With GGA-PBEsol, we obtain for rhombohedral aluminum niobium carbide (AlNbC₂) (space group R-3m, #166) a volume per atom of 10.3 Å³ per atom.